Simulation summary

Q: What does DFT (r2SCAN) give for CuPd6PtS8 (P-4)?
A: The B0 is 122 GPa.

Q: What does DFT (r2SCAN) give for Mg7HfSn7GeF48 (P1)?
A: The B0 is 19 GPa.